Computed values

With PBE, we obtain for B2 TaMo (remark: without LO-TO splitting) a top zone-centre optical mode of 221 cm⁻¹.
With MACE-MPA-0 (machine-learned potential), we obtain for Ge4 Ir3 La2 Mn3 [P2/m] (remark: without LO-TO splitting) a top zone-centre optical mode of 253 cm⁻¹.
With r2SCAN, we obtain for C11b niobium disilicide (remark: without LO-TO splitting) a top zone-centre optical mode of 333 cm⁻¹.
Calculations on RuPt [P4/mmm] with PET-OMAD-S (machine-learned potential) (remark: without LO-TO splitting) yield a top zone-centre optical mode of 206 cm⁻¹.
With LDA, we obtain for YAg [Pm-3m] (remark: without LO-TO splitting) a top zone-centre optical mode of 128 cm⁻¹.
Calculations on Ga1 In2 Sb3 [P3m1] with PET-OMat-S+D3(BJ) (machine-learned potential) (remark: without LO-TO splitting) yield a top zone-centre optical mode of 203 cm⁻¹.
With PBEsol, we obtain for Ag2TaNbO6 [R-3] (remark: without LO-TO splitting) a top zone-centre optical mode of 883 cm⁻¹.
With PBE+D3(BJ), we obtain for Ag1 La1 Se1 Te1 [R3m] (remark: doubtful: the cell's symmetry or starting geometry may have kept it from a lower structure; without LO-TO splitting) a top zone-centre optical mode of 146 cm⁻¹.
With WC, we obtain for As1 Au1 Li2 S4 [P$\bar{4}$2m] (remark: without LO-TO splitting) a top zone-centre optical mode of 393 cm⁻¹.
Calculations on Bi1 I1 O2 Sr1 [Cmcm] (uniaxial strain ε = -1.5% along [100]) with PET-OMAD-S (machine-learned potential) (remark: without LO-TO splitting) yield a top zone-centre optical mode of 510 cm⁻¹.
Calculations on Mo1 Si1 Sn1 [P3$_{2}$12] (-3% biaxial strain parallel to (0001)) with MACE-MPA-0 (machine-learned potential) (remark: without LO-TO splitting) yield a top zone-centre optical mode of 290 cm⁻¹.
With MACE-MPA-0 (machine-learned potential), we obtain for O5 Sn1 W1 [I4mm] (remark: without LO-TO splitting) a top zone-centre optical mode of 929 cm⁻¹.